Task: estimate the r2SCAN+rVV10 result for K₈FeSb₇S₁₆ (C2).
Answer: volume 28.7 Å³/atom

Q: What does r2SCAN meta-GGA give for Zr2B3H (R-3m)?
A: The volume is 10.0 Å³/atom.